Calculated properties

With CHGNet 0.3.0 (machine-learned potential), we obtain for CdZn$_{3}$S$_{2}$Te$_{2}$ in P-4m2, tetragonal (remark: doubtful: it relaxed to a cell whose proportions differ from the given one's by over 8%) a volume per atom of 26.2 A^3/atom. With DFT-PBEsol, we obtain for Rb$_{4}$TiPtBr$_{12}$ in P-3m1, trigonal an electron effective mass m* of 0.76 m0. Calculations on Ba$_{2}$SrTi$_{3}$O$_{9}$ in Pmm2, orthorhombic with DFT-PBEsol (remark: doubtful: it includes the strain energy of another functional's geometry) yield an E$_{f}$ of -3.22 eV atom⁻¹. Calculations on Cu$_{3}$In$_{2}$GaSe$_{6}$ in P-4m2, tetragonal ((001) plane strained biaxially by -0.5%) with DFT-PBEsol yield an E(ε) − E(0) of 0.284 meV per atom and an average in-plane normal stress (+ tensile, − compressive) of -0.348 GPa. With DFT-PBEsol, we obtain for niobium pentoxide in Pbam, orthorhombic an elastic Debye temperature θ$_{D}$ of 292.4 K. With BLYP, we obtain for nickel tungstate in P2/c, monoclinic (AFM, alternating (001) planes) a net magnetization of 0.00 μB/atom. With DFT-PBE, we obtain for CdHgSSe in R3m an E$_{f}$ of -0.41 eV atom⁻¹. Calculations on AgCuCl$_{2}$ in P3m1, trigonal (in the AgCuBr$_{2}$ lattice) with GFN1-xTB (tight binding) yield a lowest zone-centre optic mode frequency (negative when imaginary) of 54.33 cm^-1.